## orthorhombic PdNi2B (Cmcm), -1% biaxial strain parallel to (001)
r2SCAN results
lattice parameter a: 2.936 Å
b-axis lattice constant: 8.236 Å
unit cell dimension c: 6.774 Å
crystallographic density D_x: 9.514 g/cm^3
average nearest-neighbor distance ⟨d_NN⟩: 2.082 Å
minimum distance from Pd to its nearest neighbors: 2.245 Å

## tetragonal LaRhIn4Si2 (P4/mmm)
r2SCAN results
E_f: -0.41 eV per atom

## tetragonal Nb2TaAu2 (I4/mmm)
PET-MAD-S 1.6 (machine-learned potential) results
volume: 17.7 A^3/atom

## monoclinic ordered Cu2Zn0.5Hg0.5SnSe3Te (Cm), under uniaxial strain of +3% in the [010] direction
r2SCAN results
distance from tin to the furthest atom in its first coordination sphere: 2.796 Å
mean transverse strain ε_trans: -0.982 %